Computed values

Ir on Si's site in NiSi (Pnma) was studied in LAK + defect scattering theory (remark: not checked against measurements), where its residual resistivity in the dilute limit (averaged over directions) equals 27.6 μΩ cm per at.%.

Interstitial C (C_i) diffusion in bixbyite In2O3 (#206) (path: the lowest for long-range travel, charge +4) was studied in PBEsol (remark: a rival form or path lies close; not checked against measurements), where its lowest principal value of the saddle's elastic dipole less the ground state's orientation average (positive if it expands the crystal) equals -9.0 eV, its middle principal value of the saddle's elastic dipole less the ground state's orientation average (positive if it expands the crystal) equals 1.0 eV and its highest principal value of the saddle's elastic dipole less the ground state's orientation average (positive if it expands the crystal) equals 3.9 eV.

the dissociation of SiCl2I into SiClI and Cl in the gas phase was studied in CCSD(T)//ωB97X-D3(BJ) (remark: not checked against measurements), where its bond dissociation energy at 0 K equals 2.84 eV.

Sn in place of one Ir atom 1.8 Å below the Ir(100) surface was studied in rev-vdW-DF2 (remark: the real surface reconstructs, unlike this one), where its height of Sn above the clean surface's top atoms equals -1.81 Å, its displacement of Sn from the lattice site equals 0.02 Å, its distance from Sn to the nearest Ir equals 2.71 Å, its Bader charge of Sn equals 1.13 e and its largest displacement of a host atom equals 0.07 Å.